Calculated properties

compound & symmetry & case & method & remark & result \\
\hline
Ta₂WMn & - & film, in (100) orientation,, approx. thickness: 9 Å, orientation: {110} (parent cubic basis), substitution: Cu for outermost Mn & HSE06 hybrid DFT & - & density of states N(E) averaged over approximately EF ± 0.2 eV 0.514 states/eV per atom \\
TiPdGe & P-6m2 & neutral Ti-on-Pd antisite, 36-atom cell & WC & - & density of states N(E) averaged over approximately EF ± 0.4 eV 0.705 states/eV per atom \\
Hg4Zn2Se3Te3 & P3m1 & Ga substituting for Zn (next to 4 Se), 1 in 6 & r2SCAN meta-GGA & - & substitution energy E_sub 0.9 eV \\
Ag₅Cu₄ & I4/mmm & - & r²SCAN+rVV10 & - & density of states N(E) averaged over approximately EF ± 0.4 eV 0.289 states/eV per atom \\
PtV₂Te₆ & - & neutral Va(Te) defect (next to 1 Pt and 2 V) in a sheet, 27-site supercell & HSE06 hybrid DFT & - & density of states N(E) averaged over approximately EF ± 0.4 eV 0.186 states/eV per atom; spin polarisation near the Fermi level 9.48 %; maximum spin magnetic moment on a single atom 2.069 μ_B \\
Co₅NiGa₆ & Cmmm & (010) face, t_film = 6.0 Å & r2SCAN meta-GGA & doubtful & work function 4.8 eV \\
CaAl₂Se₄ & I422 & (100) face, t_film = 3.7 Å & HISS & - & calculated lowest direct bandgap 4.218 eV \\
Ba₂Sn₃O₈ & C2/m & (110) face, t_film = 5.7 Å & rigid-ion Morse (force field) & - & specific surface energy 1.1 J/m2 \\
silver indium selenide & - & film, in (112̄0) orientation,, roughly 9 angstroms thick, using the ordered phase's crystallographic axes, outermost selenium atoms replaced by sulfur & r2SCAN meta-GGA & - & VBM depth below vacuum 5.8 eV \\
YTi₂Co₃ & P4/mmm & Sc(Ti) defect, 1 out of 8 & DFT (PBEsol) & - & density of states N(E) averaged over approximately EF ± 0.4 eV 0.840 states/eV per atom; spin polarisation near the Fermi level -2.89 %; net spin magnetisation per cell 1.462 μ_B; maximum spin magnetic moment on a single atom 0.343 μ_B \\
Ti₂Fe₃Pt₄ & C2/m & (001) face, t_film = 23.0 Å & HSE06 hybrid DFT & doubtful: it includes the strain energy of another functional's geometry & specific surface energy 2.0 J/m2 \\
LaAuGa₂ & Cmcm & - & PET-OMat-S (machine-learned potential) & - & volume per atom 21 Å3/atom \\